Q: What does r²SCAN+U+rVV10 give for Ag$_{3}$FeCl$_{6}$ (#14)?
A: The calculated density is 4.66 g/cm3 and the ΔE vs. competing phases is 7 meV per atom.

Q: What does r²SCAN+U give for Mn$_{2}$O$_{3}$(OH) (#11)?
A: The calculated density is 4.41 g/cm3 and the ΔE vs. competing phases is 19 meV per atom.

Task: estimate the r²SCAN result for MgTi3O5 (Cm).
Answer: calculated density 4.55 g/cm3, ΔE vs. competing phases 55 meV per atom, cohesive energy E$_{c}$ 6.32 eV per atom and electronic DOS g(E$_{F}$) 0.23 per eV per atom

In the lab, ZnMn2O4 (hetaerolite, I41/amd) shows a density of 5.18 g/cm³.
Q: What does r²SCAN give for ZnMn$_{2}$O$_{4}$ (#70)?
A: The calculated density is 5.28 g/cm3, the ΔE vs. competing phases is -29 meV per atom and the cohesive energy E$_{c}$ is 4.75 eV per atom.

Q: What does r²SCAN give for ScAl(BO$_{3}$)$_{2}$ (#148)?
A: The calculated density is 3.53 g/cm3, the ΔE vs. competing phases is 2 meV per atom and the cohesive energy E$_{c}$ is 6.82 eV per atom.

Q: What does r²SCAN+rVV10 give for SiPNCl6 (P-1)?
A: The calculated density is 2.19 g/cm3, the ΔE vs. competing phases is 106 meV per atom and the cohesive energy E$_{c}$ is 3.41 eV per atom.

Q: What does r²SCAN give for KPdI$_{3}$ (#10)?
A: The calculated density is 3.95 g/cm3, the ΔE vs. competing phases is 49 meV per atom and the cohesive energy E$_{c}$ is 2.56 eV per atom.

Q: What does r²SCAN+rVV10 give for Sb$_{2}$SeS$_{2}$ (#4)?
A: The calculated density is 4.53 g/cm3, the ΔE vs. competing phases is 38 meV per atom and the cohesive energy E$_{c}$ is 3.16 eV per atom.

Q: What does r²SCAN+rVV10 give for RbGeH3 (Pnma)?
A: The calculated density is 2.98 g/cm3 and the cohesive energy E$_{c}$ is 2.58 eV per atom.

In the lab, LiBO2 (P21/c) shows a density of 2.18 g/cm³.
Q: What does BEEF-vdW give for tetragonal LiBO$_{2}$?
A: The calculated density is 2.81 g/cm3.

Q: What does r²SCAN give for PaPtSn (F-43m)?
A: The calculated density is 12.15 g/cm3, the cohesive energy E$_{c}$ is 5.97 eV per atom and the electronic DOS g(E$_{F}$) is 0.359 per eV per atom.

Q: What does GGA-PBE give for Tb2CuAuZn2 (Pmc21)?
A: The calculated density is 9.81 g/cm3, the ΔE vs. competing phases is 13 meV per atom and the electronic DOS g(E$_{F}$) is 0.63 per eV per atom.

Q: What does HSE give for SrLaAuO$_{4}$ (#107)?
A: The calculated density is 7.44 g/cm3 and the ΔE vs. competing phases is 261 meV per atom.

As measured, LuBO3 (phase not stated) has a density of 6.9 g/cm³.
Q: What does GGA-PBE give for LuBO$_{3}$ (#62)?
A: The calculated density is 6.57 g/cm3, the ΔE vs. competing phases is 20 meV per atom and the cohesive energy E$_{c}$ is 6.99 eV per atom.

Task: estimate the r²SCAN+rVV10 result for Pd2InTe4 (C2/m).
Answer: calculated density 7.24 g/cm3, ΔE vs. competing phases 133 meV per atom, cohesive energy E$_{c}$ 3.34 eV per atom and electronic DOS g(E$_{F}$) 0.50 per eV per atom

When FeSi (fersilicite, P213) is measured, the density is 5.95 g/cm³.
Task: estimate the r²SCAN result for FeSi (#14) (nonmagnetic calculation).
Answer: calculated density 6.57 g/cm3, cohesive energy E$_{c}$ 4.85 eV per atom and electronic DOS g(E$_{F}$) 0.418 per eV per atom